Calculated properties

WMoO6 (Amm2), Nb on W's site, in the growth that favours it most
functional: r2SCAN with HSE06 band edges
E<sub>form</sub> (E<sub>F</sub> at midgap): 1.13 eV

CaIrBO5 (P-1)
functional: DFT (r2SCAN)
B NQCC (absolute value): 0.439 MHz
highest zero-field quadrupole resonance frequency of the B nuclei: 0.250 MHz

cubic Ca<sub>3</sub>Ga<sub>2</sub>Si<sub>3</sub>O<sub>12</sub> (Ia-3d), T = 600 K
functional: DFT (r2SCAN)
ω at 50% κ<sub>ph</sub> accumulation (100 nm grains): 91 cm^-1
ω at 90% κ<sub>ph</sub> accumulation (100 nm grains): 262 cm^-1

Sr2Hf3O8 (C2/m), Al on Hf's site, site 4h at 0 0.26 0.5, in the growth that favours it most
functional: r2SCAN with HSE06 band edges
formation energy (charge 0, Fermi level at VBM): 1.93 eV
formation energy (charge -1, Fermi level at VBM): 3.25 eV

monoclinic MgGaAlTe<sub>2</sub>Se<sub>2</sub> (C2)
functional: r2SCAN+rVV10 and r2SCAN
polaronic hole mass: 0.66 m₀

CoAgAl2 (P4/mmm)
functional: r2SCAN + spin-orbit coupling
magnetocrystalline anisotropy constant: -0.046 MJ/m³
E<sub>MCA</sub>: -0.016 meV per magnetic atom

tetragonal Sc<sub>2</sub>FePd<sub>9</sub> (P4/mmm)
functional: r2SCAN + spin-orbit coupling
magnetocrystalline anisotropy constant: -0.039 MJ/m³
E<sub>MCA</sub>: -0.044 meV per magnetic atom

tetragonal La<sub>2</sub>Rh<sub>3</sub>IrAs<sub>4</sub> (P-4m2)
functional: DFT (r2SCAN)
La quadrupolar asymmetry parameter η<sub>Q</sub>: 0.05
V<sub>zz</sub> at the Ir nucleus: -15.9 ×10²¹ V/m²
Ir quadrupolar asymmetry parameter η<sub>Q</sub>: 0.00

trigonal SrCaPt<sub>2</sub>Ga<sub>2</sub> (P-3m1)
functional: DFT (r2SCAN)
V<sub>zz</sub> at the Pt nucleus: 23.6 ×10²¹ V/m²
Pt quadrupolar asymmetry parameter η<sub>Q</sub>: 0.00

monoclinic Li<sub>4</sub>CrOsO<sub>6</sub> (C2)
functional: r2SCAN+U
Os NQCC (absolute value): 45.5 MHz
highest zero-field quadrupole resonance frequency of the Os nuclei: 24.6 MHz

orthorhombic Ti<sub>6</sub>Mn<sub>5</sub>Rh (Immm)
functional: DFT (r2SCAN)
Curie point T<sub>c</sub>: 788 K
mean-field estimate of the ordering temperature: 1000 K
Curie–Weiss temperature: 1000 K
spin-wave bandwidth: 481 meV

cubic Cs<sub>4</sub>Au<sub>3</sub> (I-43d), Au-197 Moessbauer spectrometry
functional: DFT (r2SCAN)
QS(Au): -0.08 mm/s
V<sub>zz</sub> at the Au nucleus: -0.77 ×10²¹ V/m²
Au quadrupolar asymmetry parameter η<sub>Q</sub>: 0.00

monoclinic MnO(SO<sub>4</sub>) (C2/c)
functional: r2SCAN + spin-orbit coupling
m<sub>orb</sub>(Mn) for M ∥ [1 0 0.26]: -0.014 Bohr magnetons
Mn orbital moment for magnetization along the b axis: -0.017 Bohr magnetons

orthorhombic Y<sub>4</sub>IrSe<sub>2</sub> (Cmcm), Ir-193 Moessbauer spectrometry
functional: r2SCAN+rVV10
iridium isomer shift referenced to metallic iridium: 2.17 mm/s
QS(Ir): -5.09 mm/s
V<sub>zz</sub> at the Ir nucleus: -31.2 ×10²¹ V/m²
Ir quadrupolar asymmetry parameter η<sub>Q</sub>: 0.60

monoclinic La<sub>8</sub>CoIn<sub>2</sub> (C2/m)
functional: DFT (r2SCAN)
Curie–Weiss temperature: 0.69 K

Y8CoAg2 (Cm)
functional: DFT (r2SCAN)
V<sub>zz</sub> at the Co nucleus: -8.12 ×10²¹ V/m²
Co quadrupolar asymmetry parameter η<sub>Q</sub>: 0.55
Co NQCC (absolute value): 82.5 MHz
highest zero-field quadrupole resonance frequency of the Co nuclei: 17.1 MHz
V<sub>zz</sub> at the Ag nucleus: 4.72 ×10²¹ V/m²
Ag quadrupolar asymmetry parameter η<sub>Q</sub>: 0.26